Simulation summary

## H-covered Ru(0001) (θ = 1 ML, fcc sites), surface Ru atom (bonded to 3 H and 9 Ru, and to Si of the adsorbate; 0.1 Å above the adsorbate-free surface's top heavy atom) beside intact adsorbed SiH2(NEt2)2, θ = 0.63 nm⁻²
r²SCAN on r²SCAN+rVV10 geometries results
remark: at best metastable, as a reacted form is lower
Ru Bader charge (ground state): 0.20 e
Bader atomic charge q(Ru) in the core-hole final state, hole charge counted: -0.10 e